Simulation summary

compound	space group	theory	remark	photon energy at which the direct absorption coefficient reaches 1 μm⁻¹ [eV]	computed offset of the absorption onset above the band gap [eV]	photon energy at which the direct absorption coefficient reaches 10 μm⁻¹ [eV]	absorption coefficient at 589 nm from direct transitions [per μm]	limiting efficiency of a 0.5-micrometre-thick solar cell based on the direct absorption spectrum [%]
Mn2BrCl3	C2/m	r2SCAN+U+rVV10 shifted to the HSE06 gap	-	5.31	1.02	6.02	0.00	0.0
C14H14MnN2O5S2	C2/c	r2SCAN+rVV10 shifted to the HSE06 gap	-	3.62	0.29	5.08	0.00	0.7
KNdC2O6	Pmn21	r2SCAN shifted to the HSE06 gap	4f levels left out	6.51	0.23	7.53	0.00	0.0
C8H5Cl2NO	P21/c	r2SCAN+rVV10 shifted to the HSE06 gap	-	3.58	0.14	4.58	0.00	0.9
AlCoF6	P-1	r2SCAN+U shifted to the HSE06 gap	-	4.00	0.04	4.64	0.00	0.0
CaCrO4	Cmcm	r2SCAN shifted to the HSE06 gap	-	3.93	0.25	4.13	0.00	0.2
C16H16N2S2	P-1	r2SCAN+rVV10 shifted to the HSE06 gap	-	3.72	0.04	4.00	0.00	0.5
MgHBr	Pbca	r2SCAN+rVV10 shifted to the HSE06 gap	-	5.46	0.27	5.85	0.00	0.0
Mo3NaCs2F12	R-3m	r2SCAN+U shifted to the HSE06 gap	-	4.82	1.32	7.67	0.00	0.0
MnHg2Cl6	C2/m	r2SCAN+U+rVV10 shifted to the HSE06 gap	-	3.97	0.87	4.53	0.00	0.2
AlBaH4I	C2/m	r2SCAN shifted to the HSE06 gap	-	4.73	0.68	5.08	0.00	0.0
C22H14O3	P-1	r2SCAN+rVV10 shifted to the HSE06 gap	-	3.77	0.03	3.77	0.00	0.3